First-principles data

Sn_In near the a-HfO₂/a-In₃GaZn₂O₈ interface, in the amorphous In₃GaZn₂O₈, 6.6 Å away from interface 1 | HSE06 (remark: one site in one model; shallow levels aren't counted) | q for E_VBM ≤ EF ≤ E_CBM in a-In₃GaZn₂O₈: 1 e